Calculations on an ordered monolayer of the phosphonic acid C8H19O3P (R-PO(OH)2 → RPO3H* + H*, R = octyl, H* on a surface anion) on bare α-Al2O3(1-102) (4.11 molecules per nm², 1 per cell) with r²SCAN+rVV10 on rev-vdW-DF2 geometries (remark: not checked against measurements) yield a reaction energy per molecule relative to the uncoated surface and gas-phase molecules (negative = favorable) of -4.95 eV.
Calculations on the reaction Ti(CH3CH(CH3)O)2* → Ti(CH3CH(CH2)O)(CH3CH(CH3)O)* + H* on Si/Ti-terminated C54-TiSi2(131) (axes a < b < c) with harmonic transition-state theory on rev-vdW-DF2 (remark: this method missed its lab check on barriers; the barrier may be too low, as DFT didn't follow the whole path) yield a log10 of the forward rate constant in s⁻¹ at 200 °C of 4.8, a log10 of the forward rate constant in s⁻¹ at 300 °C of 6.1, a log10 of the forward rate constant in s⁻¹ at 400 °C of 7.0 and a log10 of the site-normalized backward rate constant in s⁻¹ at unit coverages, 300 °C of 8.6.